Task: estimate the harmonic transition-state theory on RPBE//rev-vdW-DF2 result for the reaction [CH3][N]1[SiH]2[N]([CH3])[C]12[CH3]* → cyclo[C(CH3)(NCH3)N(CH3)SiH]* on Ir(111) (remark: a bond is so stretched that an adsorbate may be little more than its pieces; it probably has a faster way to split; further bonds break past the saddle).
Answer: log10(k_−1/s⁻¹), reverse step, T = 300 °C 12.9